compound, method, remark, energy of the configuration with broken surface bonds relative to the lowest-energy intact one [eV]
Nb_2 on hydroxylated m-HfO2(-111) (2.3 terminal and 2.3 bridging OH groups per nm²), r2SCAN+rVV10, "this method missed its lab check; reactions weren't searched for, so a lower one may exist", -0.35